Q: What does DD-PBE0 give for oxygen vacancy (V_O) in amorphous indium tin zinc oxide with In:Sn:Zn = 3:1:2 (22 sites able to capture electrons sampled, E<sub>F</sub> − E<sub>CBM</sub> = 0) (remark: a learned potential made the glass; not checked against measurements)?
A: The share of sites whose stable charge is +2 is 73 % and the share of sites whose stable charge is 0 is 27 %.